Simulation summary

According to r2SCAN+rVV10, orthorhombic Bi1 Cu1 Te1 in Pnma has an enthalpy of formation of -0.02 eV per atom.